First-principles data

According to DFT (r2SCAN), the (10-10) surface of ScTaN2 [P63/mmc] has a surface formation energy of 2.42 J/m^2.

At the DFT (r2SCAN) level, a (101)-oriented surface of orthorhombic Au5 Sc6 [Immm] shows a surface formation energy of 1.29 J/m^2.

According to DFT (r2SCAN), a (01-18)-oriented surface of rhombohedral Ga1 In1 Se1 Te1 [R3m] (remark: perhaps lowered by a distortion) has a surface formation energy of 0.40 J/m^2.

At the r²SCAN+rVV10 level, a (114)-oriented surface of tetragonal Be1 C1 P2 [I-42d] shows a surface formation energy of 1.44 J/m^2.

At the DFT (r2SCAN) level, a (001)-oriented surface of tetragonal Cu2 Li1 S4 V1 [P-42m] (remark: may be polar) shows a surface formation energy of 0.54 J/m^2.

At the DFT (r2SCAN) level, the (110) surface of LaThGe2MoN7 [Cmm2] (remark: may be polar) shows a surface formation energy of 1.41 J/m^2.

At the DFT (r2SCAN) level, a (111)-oriented surface of cubic F6 Ga1 Li1 Tl2 [Fm-3m] shows a surface formation energy of 0.25 J/m^2.

According to r²SCAN+rVV10, the (170) surface of YCuSi2 [Cmcm] has a surface formation energy of 1.37 J/m^2.

According to r²SCAN+rVV10, a (100)-oriented surface of orthorhombic lithium zinc bromide (Li2ZnBr4) [Pnma] has a surface formation energy of 0.25 J/m^2.

According to DFT (r2SCAN), a (01-12)-oriented surface of trigonal Ba1 Na2 S2 [P-3m1] has a surface formation energy of 0.41 J/m^2.

At the r²SCAN+rVV10 level, a (10-10)-oriented surface of hexagonal magnesium telluride (MgTe) [P6422] (remark: perhaps lowered by a distortion) shows a surface formation energy of 0.43 J/m^2.

According to DFT (r2SCAN), the (411) surface of Sr4TiTa3O12 [Im-3m] has a surface formation energy of 1.31 J/m^2.

According to DFT (r2SCAN), a (30-1)-oriented surface of π-lutetium borate has a surface formation energy of 1.02 J/m^2.

According to DFT (r2SCAN), a (01-18)-oriented surface of rhombohedral Be1 O3 Pt1 [R-3c] has a surface formation energy of 1.88 J/m^2.

At the r²SCAN+rVV10 level, a (0001)-oriented surface of hexagonal C3 Ge1 Ta4 [P63/mmc] shows a surface formation energy of 2.13 J/m^2.

At the DFT (r2SCAN) level, a (110)-oriented surface of elpasolite Cs2KCrF6 shows a surface formation energy of 0.41 J/m^2.

At the DFT (r2SCAN) level, a (01-15)-oriented surface of rhombohedral O3 Pt1 Zn1 [R3c] (remark: may be polar) shows a surface formation energy of 1.73 J/m^2.

At the DFT (r2SCAN) level, a (10-10)-oriented surface of rhombohedral Cs1 F6 Fe1 [R-3] (remark: perhaps lowered by a distortion) shows a surface formation energy of 0.11 J/m^2.

At the r²SCAN+rVV10 level, a (011)-oriented surface of orthorhombic As1 Cs1 In2 Sb1 [Pnma] shows a surface formation energy of 0.44 J/m^2.

At the DFT (r2SCAN) level, a (21-1)-oriented surface of triclinic As2 Cd3 Hg1 P3 Sb3 [P1] (remark: may be polar) shows a surface formation energy of 0.51 J/m^2.

At the DFT (r2SCAN) level, a (22-1)-oriented surface of triclinic Al1 Nb1 O3 [P-1] shows a surface formation energy of 1.20 J/m^2.

At the DFT (r2SCAN) level, a (001)-oriented surface of tetragonal B1 Hf5 N4 [I4/m] shows a surface formation energy of 1.75 J/m^2.

At the r²SCAN+rVV10 level, a (010)-oriented surface of monoclinic Al1 Bi2 Cs3 [P21/c] (remark: perhaps lowered by a distortion) shows a surface formation energy of 0.28 J/m^2.

According to DFT (r2SCAN), a (100)-oriented surface of orthorhombic As1 Ge1 Li1 Mg1 Mn2 [Pmm2] has a surface formation energy of 0.83 J/m^2.

According to DFT (r2SCAN), a (10-13)-oriented surface of trigonal Al3 Sc4 Tc3 Zr2 [P-3m1] has a surface formation energy of 1.99 J/m^2.

At the DFT (r2SCAN) level, a (001)-oriented surface of orthorhombic gallium oxychloride (GaOCl) [Pbca] shows a surface formation energy of 0.02 J/m^2.

According to DFT (r2SCAN), a (110)-oriented surface of orthorhombic BaNi2P4 (ISPIN = 1) has a surface formation energy of 0.68 J/m^2.

At the DFT (r2SCAN) level, a (11-21)-oriented surface of hexagonal Ca3 Ge2 Mg6 Si3 [P63/m] (remark: may be polar) shows a surface formation energy of 0.99 J/m^2.

At the DFT (r2SCAN) level, a (111)-oriented surface of monoclinic O7 Sc2 Ti2 [C2/m] shows a surface formation energy of 1.03 J/m^2.

At the r²SCAN+rVV10 level, the (011) surface of Se5S [P2/c] shows a surface formation energy of 0.17 J/m^2.

At the DFT (r2SCAN) level, a (11-26)-oriented surface of rhombohedral B2 Mg1 O6 Si1 [R-3] shows a surface formation energy of 1.17 J/m^2.

According to r²SCAN+rVV10, a (20-1)-oriented surface of monoclinic Bi1 O9 V3 [C2/m] has a surface formation energy of 0.48 J/m^2.